Simulation summary

Task: estimate the r²SCAN result for BaTe2O7 (C2/c).
Answer: D_calc 6.33 g/cm^3, decomposition energy (negative if stable) 7 meV per atom and cohesive energy per atom 4.19 eV/atom

Task: estimate the r²SCAN result for the strontium manganese fluoride SrMnF6 (R-3).
Answer: K0 55 GPa